{"formula": "clean (110) facet of W", "case": "MoCl5 adsorbed on a full inhibitor layer of HCOOH (bound by HCOOH → CHO2* + ½ H2; 7.4 per nm²), A = 1.48 nm² per cell", "xc": "rev-vdW-DF2//r2SCAN+rVV10", "remark": "not checked against measurements", "molecular E_ads, negative for exothermic adsorption [eV]": -1.68}
{"formula": "NH₂-functionalized (101) face of α-cristobalite SiO₂ (4.9 groups/nm²)", "case": "band of the symmetric C-H stretch of CH3 bonded to C (3 modes per cell) at the reacting site after the step N-H* + Hf(NEtMe)4 → N-Hf(NEtMe)3* + HNEtMe, in-plane cell area of 1.6 nm²", "xc": "PBEsol", "remark": "not checked against measurements; one of several forms of this termination; the product may have lower forms; rough, from few k-points", "absolute IR intensity A per cell (E ∥ surface, both directions summed) [km/mol]": 100}
{"formula": "amorphous MoO3 with 4.1 OH per nm² (a model of molybdenum's native oxide)", "case": "reaction O-H* + HfCp2Cl2 → O-Hf(C5H5)2Cl* + HCl (HfCp2Cl2 = dichlorobis(cyclopentadienyl)hafnium), 1.46 nm² cell, gas at 10 Pa", "xc": "transition-state theory on rev-vdW-DF2//r2SCAN+rVV10", "remark": "this method missed its lab check on sticking probabilities; from a constrained structure, not a true saddle; one patch of a glass that a learned potential made; with estimated vibrations", "decadic logarithm of the reaction probability per incident molecule at 250 °C": 0.0}
{"formula": "gaseous Zn(NEtMe)2", "case": "name: bis(ethylmethylamido)zinc", "xc": "ωB97X-D3(BJ)", "Hirshfeld charge of the zinc atom [e]": 0.51, "Hirshfeld charge on each ethylmethylamido ligand [e]": -0.26}
{"formula": "hydrogen-terminated silicon (111) with one Si-H bond per top-layer atom", "case": "etch step (*Si)GeF3 + HCl(g) → *SiH + GeClF3(g) (HCl breaking the last Ge-Si back bond), simulation cell of 1.15 nm²", "xc": "r2SCAN+rVV10", "remark": "not checked against measurements", "energy change on adsorption of the intact reactant (negative if bound) [eV]": -0.26, "energy of reaction for infinitely separated reactants and products [eV]": 0.21, "reaction energy before product desorption (relative to isolated reactants) [eV]": -0.02, "E_des of the gaseous product [eV]": 0.23}
{"formula": "CHCHCHCHC* → CHCHC* + C₂H₂* on Mo(321)", "xc": "rev-vdW-DF2", "C–C separation in the transition state of the bond undergoing scission [Å]": 1.94, "ν‡ (magnitude of the imaginary frequency, fixed slab) [cm⁻¹]": 353, "net QTAIM charge on the adsorbate in the transition state [e]": -2.34, "ZPE difference between transition state and initial state [eV]": -0.07}
{"formula": "intermediate in the aqueous oxidation of the Si-Si bond of Si(SiH3)F2-SiH3 (a cluster model of silicon) by peracetic acid with HF", "case": "3 further explicit waters, etchant at 1 mol/L, its parts already together, multistep oxidation; at this point: adduct", "xc": "ωB97M-V/SMD//B3LYP-D4", "Wiberg bond index of the Si–Si bond to the leaving group": 0.90, "intrinsic atomic orbital partial charge on the central silicon atom [e]": 1.15, "IAO-derived partial atomic charge on the Si being displaced [e]": 0.32, "Wiberg bond order (WBO) of the new silicon–oxygen bond": 0.46}
{"formula": "neodymium-doped wurtzite AlN (16.7% of cation sites)", "case": "0 GPa, Al₄₀Nd₈N₄₈ quasirandom supercell, single configuration, one polar domain", "xc": "r²SCAN", "remark": "not checked against measurements", "e33 [C/m2]": 1.27, "e31 [C/m2]": -0.60, "e15 [C/m2]": -0.46, "e31,f [C/m2]": -1.03}
{"formula": "low-density amorphous InGaZnO₄ (mass density 5.53 g/cm³) containing an O_i defect", "case": "at a site where it rests at charge 0 as a peroxide ion, with O bonded to Zn at 2.00 Å, In at 2.12 Å, Zn at 2.35 Å, In at 2.64 Å, and O bonded to In at 2.09 Å, Fermi level at the conduction band minimum, against ½O2", "xc": "r²SCAN", "remark": "a learned potential made the glass; not checked against measurements, and a related check on crystals missed; one site in one model", "energy required to form the defect in charge state 0 [eV]": 0.93, "energy required to form the defect in charge state -2 [eV]": -1.73}
{"formula": "gaseous MgEt(NH2)⁺", "case": "doublet, cation of: amido(ethyl)magnesium", "xc": "ωB97X-D3(BJ)", "Hirshfeld charge of the magnesium atom [e]": 0.85, "Hirshfeld partial charge on the ethyl (Et) ligand [e]": 0.40, "Hirshfeld charge of the amido ligand [e]": -0.26, "Hirshfeld spin population on the Mg atom": 0.12, "Hirshfeld spin density on the ethyl group": 0.86, "Hirshfeld spin on NH2": 0.02}
{"formula": "originally bare (0001) face of alpha-Al₂O₃ with 2.9 oxygen atoms removed per square nanometer and 2 F put in place of each", "case": "removal of one surface atom as AlF3(g), surface area of 1.37 nm² per cell", "xc": "rev-vdW-DF2//r2SCAN+rVV10", "remark": "not checked against measurements; an upper bound", "E_removal (easiest site found, any ligands from the surface) [eV]": 5.26}
{"formula": "H penetration into Rh(111)", "case": "θ_H = 1.8 atoms/nm², lowest surface minimum → lowest subsurface minimum ≤ 2.15 Å deep", "xc": "r2SCAN+rVV10 on rescaled rev-vdW-DF2 geometries", "remark": "the slab may have a lower magnetic state", "effective barrier for the overall process, ZPE not included [eV]": 0.81}
{"formula": "Si dangling bond with mixed back-bonding (two O, one Si) near SiO₂-covered Si(001), model 2", "case": "0.9 Å into the amorphous SiO2 from interface 1, total charge 0, reaction: Si• + HF → Si-F + H", "xc": "r²SCAN", "remark": "one path at one site in one model; a route with other bond changes is lower; the released atom ends up bonded, not free; an end point may not be fully relaxed; more than one step, with one saddle converged; the path dips below its end; only H's modes are counted; not checked against measurements", "forward-barrier shift from zero-point motion with hydrogen [eV]": -0.182, "change in forward barrier height due to zero-point energy, deuterated [eV]": -0.129, "zero-point correction to the reverse barrier with hydrogen [eV]": -0.103, "zero-point vibrational energy correction to the reverse activation barrier, deuterium isotope [eV]": -0.073, "ΔZPE of reaction for H [eV]": -0.079, "ΔZPE of reaction for D [eV]": -0.056}
{"formula": "Ga1 I1 Y1", "sg": "P3̄m1", "case": "structure optimized with r2SCAN", "xc": "r2SCAN + SOC + Boltzmann transport with a constant relaxation time", "remark": "the same calculation in r2SCAN missed its lab check on Hall coefficients for a constant mean free path; without dispersion, so weakly bound layers or chains may lie too far apart; so anisotropic that a polycrystal's value can lie far from the mean", "weak-field ordinary Hall coefficient at 295 K with the magnetic field along the a axis [×10⁻¹⁰ m³/C]": 46.6, "normal Hall coefficient at 295 K in a weak magnetic field parallel to c (negative for n-type conduction) [×10⁻¹⁰ m³/C]": -53.4, "ordinary Hall effect (OHE) coefficient averaged over orientations at 295 K (weak field, negative for electrons) [×10⁻¹⁰ m³/C]": 13.3}
{"formula": "diffusion of the W vacancy along the (211) twin boundary in C11b WSi2", "xc": "PBEsol", "remark": "not checked against measurements; may depend on the cell's width", "E_segr vs the same defect in bulk WSi₂ (<0 = bound) [eV]": -0.43}
{"formula": "second transition state in the aqueous cleavage of the In-O bond of In(OH)2(H2O)-OIn(OH)2(H2O) (a cluster model of In2O3) by HO2⁻ (keeping its O-O bond)", "case": "3 further explicit waters, etchant at 1 mol/L, a path on which the metal first binds the new group; at this point: 2 H transfers", "xc": "ωB97M-V/SMD//B3LYP-D4", "Wiberg bond index of the In–O bond to the leaving group": 0.36, "intrinsic atomic orbital partial charge on the central indium atom [e]": 1.55, "IAO-derived partial atomic charge on the O being displaced [e]": -0.91}
{"formula": "amorphous SiC:H with a hydrogen content of 42 at.% (simulation cell Si₄₀C₄₄H₆₀)", "case": "reaction Si-C + H2O → Si-OH + H-C of one molecule with one Si-C bond, at one 1.86 Å bond picked as typical, with the attacked Si bonded to 1 H and 3 C, and the leaving C to 4 Si at angles of 95°, 104° and 109° to the bond, at the transition state", "xc": "r2SCAN+rVV10", "remark": "the glass is a bond-switching model", "QTAIM charge of the attacked Si center [e]": 2.78, "q_Bader(leaving C) [e]": -2.47, "q_Bader(O of the molecule) [e]": -1.36, "AIM charge on the hydrogen atom being transferred [e]": 0.54}
{"formula": "Ru(PhEt)(chd) adsorbed on Ru(0001) precovered with 7.5 O per nm²", "case": "1.59 nm² cell, PhEt: ethylbenzene, chd: 1,3-cyclohexadiene", "xc": "optB88-vdW//rev-vdW-DF2", "remark": "the same calculation in rev-vdW-DF2 missed its lab check on clean surfaces", "energy of adsorption (negative = exothermic) [eV]": -1.50, "weakening of adsorption relative to the clean surface (positive if weaker) [eV]": 0.35}
{"formula": "cobalt", "sg": "P6₃/mmc", "case": "cleavage along a (0001) plane doped with Al at Co sites, aluminum sheet concentration 4.78/nm², equivalent to 1 in every 4 primitive planar cells, neutral supercell, split at an interlayer distance of 1.98 Å", "xc": "r2SCAN+rVV10 on rescaled PBEsol geometries", "remark": "not checked against measurements", "W_sep(with Al) − W_sep(pure) per Al atom for rigid cleavage [eV]": -0.57, "peak tensile stress in unrelaxed cleavage, approximated by the stress at PBEsol's peak-stress opening [GPa]": 34.3, "estimated change in peak cohesive stress (σ_max − σ_max,pure)/σ_max,pure at the PBEsol peak-traction opening [%]": -7.0}
{"formula": "β-silicon nitride", "case": "phosphorus-for-silicon substitution next to an interstitial oxygen atom, charge-state-specific ground-state geometry", "xc": "DD-r2SCAN", "remark": "not checked against measurements", "relaxation volume ΔV_rel of the -1 charge state, Fermi energy at the valence band edge [Å3]": 2.1, "charge-state -1 relaxation volume, Fermi level pinned to the conduction band edge [Å3]": -0.2, "linear strain dependence of the formation energy under in-plane biaxial tension on (001), defect charge -1, Fermi level pinned at the valence band edge [meV/%]": -179, "strain derivative of the defect formation energy for uniaxial stress along [100] (tensile strain positive), charge state -1, EF at the VBM, minimum over defect orientations [meV/%]": -68, "upper limit over orientations of the formation energy vs. tensile strain slope, uniaxial stress along [100], charge -1, Fermi energy at the valence band edge [meV/%]": -25}
{"formula": "reaction Ir(Me-amd)(CO)* → Ir(Me-amd)* + CO* on Si-terminated IrSi(011) (axes b < a < c)", "case": "Me-amd: N,N'-dimethylacetamidinate", "xc": "harmonic transition-state theory on RPBE//rev-vdW-DF2", "base-10 logarithm of the forward reaction rate constant in s⁻¹ at 200 °C": -0.3, "base-10 logarithm of the forward reaction rate constant in s⁻¹ at 300 °C": 2.0, "base-10 logarithm of the forward reaction rate constant in s⁻¹ at 400 °C": 3.6, "log10 of the site-normalized backward rate constant in s⁻¹ at unit coverages, 300 °C": 7.9}
{"formula": "the reaction SiH3N(CH3)2* → N(CH3)2* + SiH3* on Si-terminated NbSi2(10-12)", "xc": "RPBE//rev-vdW-DF2", "remark": "the saddle has no imaginary mode on a rigid slab; it probably has a faster way to split", "activation energy (Ea) relative to the adsorbed reactant state [eV]": 0.35, "TS energy vs. gas-phase reactant [eV]": -0.21}
{"formula": "amorphous Al₂O₃ film on amorphous InGaZnO₄", "case": "O vacancy with added 2 F (charge 0; 5.6 Å into the amorphous Al2O3 from the interface; nearest its centre are F at 1.4 Å, Al at 1.7 Å and O at 1.9 Å) in a stack", "xc": "PBEsol on HSE06 geometries", "remark": "atoms' shifts narrowly missed their lab check; one small model of the interface", "initial-state Al 2p binding energy shift due to the defect, for a single atom 2.8 Å from the defect centre [eV]": 0.39, "initial-state O 1s binding energy shift due to the defect, for a single atom 3.0 Å from the defect centre [eV]": -0.42, "initial-state O 1s binding energy shift due to the defect, for a single atom 3.1 Å from the defect centre [eV]": -0.02, "initial-state O 1s binding energy shift due to the defect, for a single atom 3.3 Å from the defect centre [eV]": 0.30, "initial-state O 1s binding energy shift due to the defect, for a single atom 3.7 Å from the defect centre [eV]": 0.04, "initial-state O 1s binding energy shift due to the defect, for a single atom 3.9 Å from the defect centre [eV]": 0.10}
{"formula": "reaction TeO₂Br(g) + e⁻ → TeO₂⁺(g) + Br(g) + 2e⁻", "xc": "r2SCAN-D4//ωB97X-D3(BJ)", "remark": "not checked against measurements", "0 K thermochemical limit for the reaction [eV]": 11.72}
{"formula": "a rearranged form of bare β-Ga2O3(010), after replacing 2.9 O per nm² by 2 Cl each", "case": "1.37 nm² cell", "xc": "r2SCAN+rVV10", "remark": "a rebuilt layer, which a real surface needn't reach; from a provisional projection", "pre-modification mean ICOHP of the back bonds to O that survive, at surface Ga that becomes bonded to 1 added Cl [eV]": -4.91, "mean ICOHP of remaining gallium–oxygen back bonds after the modification at surface Ga attached to 1 added Cl [eV]": -5.02}
{"formula": "an adatom of W on free-standing monolayer 2H-MoTe2", "xc": "rev-vdW-DF2", "remark": "the same atoms are lower as another defect; not checked against measurements", "binding energy of the free neutral atom to the sheet (positive if bound) [eV]": 1.76}
{"formula": "the gas-phase oxygen transfer Ir(MeCp) + N2O → IrO(MeCp) + N2", "xc": "collision theory for hard spheres 5 Å across", "remark": "not checked against measurements; no saddle was found, and the real rate may be far lower; needs a change of spin, so may be far slower", "singlet-channel upper bound on log₁₀[k∞(100 °C)/(cm³ molecule⁻¹ s⁻¹)]": -9.4, "singlet-channel upper bound on log₁₀[k∞(200 °C)/(cm³ molecule⁻¹ s⁻¹)]": -9.4, "singlet-channel upper bound on log₁₀[k∞(300 °C)/(cm³ molecule⁻¹ s⁻¹)]": -9.4, "singlet-channel upper bound on log₁₀[k∞(400 °C)/(cm³ molecule⁻¹ s⁻¹)]": -9.3}
{"formula": "amorphous InGaZnO_x (In/Ga/Zn molar ratio 1/3/6)", "case": "O atom (neighbours Ga at 1.93 Å (which has 4 O), Zn at 1.96 Å (3 O), Zn at 1.97 Å (4 O), In at 2.25 Å (6 O); 2.26 Å from the defect) at an O vacancy (charge 0; the missing O was bonded to 2 In, 1 Ga and 1 Zn; nearest metals Zn at 1.8 Å, In at 1.8 Å, Ga at 2.3 Å, In at 2.6 Å and Zn at 3.3 Å), broadening of 1 eV, energy axis shifted so the ZnO peak matches experiment", "xc": "r2SCAN with half a core hole", "remark": "such values missed their lab check; a learned potential made the glass; it may ionize in a larger cell", "O K-edge absorption onset at a cross section of 0.25 Mb [eV]": 531.87, "O K-edge absorption centroid position in the 528–548 eV window [eV]": 538.90, "O K-edge XANES peak energy (peak 1 of 4) [eV]": 535.9, "hν at the 2nd of 4 O K-edge absorption maxima [eV]": 538.0, "energy position of peak 3 of 4 in the O K-edge absorption spectrum [eV]": 541.4, "oxygen K-edge absorption peak energy (4th of 4 peaks) [eV]": 545.8}
{"formula": "gas-phase dissociative ionization e⁻ + CoCp(CO)2 → Co(CO)2 + Cp⁺ + 2 e⁻", "xc": "PBE0-D3(BJ)//ωB97X-D3(BJ)", "remark": "not checked against measurements", "0 K thermochemical limit for the reaction [eV]": 11.62}
{"formula": "Ga–N bond cleavage in Ga(OH)₂(H₂O)-NHGa(OH)₂(H₂O) (a cluster model of GaN) by F⁻ in aqueous solution", "case": "3 additional explicit water molecules, 1 M etchant, pathway in which the metal first binds the incoming group", "xc": "PBE0-D3(BJ)/SMD//B3LYP-D4", "remark": "this method missed its lab check; the change with temperature is unreliable; the metal has fewer neighbors than in many solids, so may react far more easily than its film; the metal may hold too few waters; ωB97M-V's barriers on metals are below measured ones; forms with a further bridge, which can be much lower, were left out", "log₁₀(k_TST/s⁻¹) per bond (80 °C, [etchant] = 1 M)": 4.8}
{"formula": "rhombohedral YOF", "sg": "R-3m", "case": "Si on F's site", "xc": "r²SCAN", "remark": "this charge state isn't settled", "Bader charge of the Si atom in charge state +5 [e]": 3.25, "Bader charge of the Si atom in charge state +3 [e]": 1.81, "Bader charge of the Si atom in charge state 0 [e]": -0.15, "Bader charge of the Si atom in charge state -1 [e]": -0.77, "Bader charge of the Si atom in charge state -2 [e]": -1.43, "Bader charge of the Si atom in charge state -3 [e]": -1.97}
{"formula": "dissociation of adsorbed cyclo[CH(SiH₃)CHCHCHCH] into adsorbed Cp and SiH₃ on Si-terminated RhSi(011) (MnP structure, axes b < a < c)", "xc": "RPBE//rev-vdW-DF2", "remark": "it probably has a faster way to split; only an estimate, as no saddle converged", "TS energy vs. gas-phase reactant [eV]": 0.17}